Crystal, Space group, System, Theory, Remark, Result, lab value
B2O3, "C2, #5", "gap: HSE06, wavelength: 200, thickness: 500", "an independent-particle absorption spectrum (r²SCAN+rVV10, shifted to HSE06's gap)", -, calculated height of the onset of absorption above the band gap 0.23 eV; refractive index at 200 nm 1.61; birefringence at 200 nm 0.116, "B2O3 (amorphous): refractive index = 1.456 (visible light, exact wavelength for index not clear); B2O3 (hexagonal, P3121): size of the birefringence = 0.033"
TiNa2O3, "C2/m, #12", -, r²SCAN, -, "electronic permittivity 3.60; lowest optical vibration at Γ 81 cm⁻¹; highest vibration at Γ, with the longitudinal shift 840 cm⁻¹; lowest polar vibration 81 cm⁻¹; static birefringence 7.58", -
Ca3AsCl3, "Pm-3m, #221", -, rev-vdW-DF2, -, formation energy -2.18 eV per atom, -
Ta4K4Si3O18, "P-43m, #215", -, r²SCAN, without LO-TO splitting, highest zone-center phonon frequency 1089 cm⁻¹, -
GaSrSiH, "P-3m1, #164", -, "an independent-particle absorption spectrum (r²SCAN+D3, shifted to HSE06's gap)", "by direct transitions alone, 0.20 eV above the indirect gap", photon energy at which absorption reaches 1 per μm 0.91 eV, -
Bi3La2Te3I9, "P31m, #157", -, HSE06+D3, -, volume 39.3 Å³ per atom, -
A15 GaNb3, "Pm-3n, #223", -, r²SCAN, -, density 8.41 g/cm³; energy above competing phases 45 meV/atom; cohesive energy 5.77 eV/atom; states at Fermi level 1.55 per eV per atom, -
ZnMgAs4, "F222, #22", -, "r²SCAN, on the structure from HSE06", -, electronic permittivity in r2SCAN 11.10, -